1. YCuO3 in Pbcm, (010) face, d_slab = 18.2 Å: HSE ionization energy 6.39 eV
2. As2Se3, sheet: LDA ionization energy 5.36 eV
3. Mo2S2SeTe in Pm, ultrathin sheet, 2-layer stack: rVV10 (remark: doubtful) ionization energy 4.61 eV
4. BeCdHgS3 in P3m1, (11-20) surface, 7.8 Å film: GGA-PBEsol ionization energy 5.93 eV
5. beta-sodium borohydride in P42/nmc, (110) face, d_slab = 9.0 Å: GGA-PBEsol ionization energy 6.95 eV
6. MnSbS2Cl in Pnma, (010) surface, 7.5 Å film: HSE (remark: not the ground state) ionization energy 6.28 eV
7. SnGeSiO6 in P312, (11-20) face, d_slab = 9.6 Å: r²SCAN+rVV10 ionization energy 8.14 eV
8. AgHgSI in P212121, (010) surface, 11.3 Å film: r²SCAN ionization energy 6.10 eV
9. Ag2ZnF5 in Cmcm, (110) face, d_slab = 8.0 Å: LDA ionization energy 6.91 eV
10. LiBaBi in P4/nmm, (100) face, d_slab = 10.0 Å: HSE ionization energy 3.19 eV
11. aluminum selenide in Imm2, (110) face, d_slab = 14.5 Å: HSE ionization energy 6.87 eV
12. InGa4As5 in I-4m2, (100) surface, 4.1 Å film: GGA-PBEsol ionization energy 5.07 eV
13. Ga6P5Sb in Cm, (010) surface, 17.6 Å film: GGA-PBEsol ionization energy 4.74 eV
14. scandium(III) telluride in R-3c, (0001) face, d_slab = 13.2 Å: GGA-PBEsol ionization energy 5.37 eV
15. ordered In0.6Al0.4P in C2, (100) face, d_slab = 4.5 Å: GGA-PBEsol ionization energy 5.53 eV
16. inverse trirutile Cr2TeO6, (001) face, d_slab = 4.6 Å: r²SCAN+rVV10 ionization energy 4.66 eV